Calculated properties

Within HSE06 on r2SCAN geometries, an O atom (bonded to 1 Ga and 3 Zn; to 1 Ga and 2 Zn without the defect; 2.84 Å from the defect) at interstitial H (charge -1; as a hydroxyl; nearest metals Ga at 2.6 Å, Zn at 2.6 Å, Ga at 2.7 Å, Zn at 2.7 Å and In at 3.0 Å) in melt-quenched amorphous InGaZnO$_{4}$ (quench rate 270 K/ps) (remark: such values missed their lab check; a learned potential made the glass; it may ionize in a larger cell; metals trap two of the electrons, and in HSE06 such forms are almost never as stable as charge +1; includes a lasting rearrangement of the glass) is found to have a quadrupole coupling C_Q of ¹⁷O of -1.83 MHz.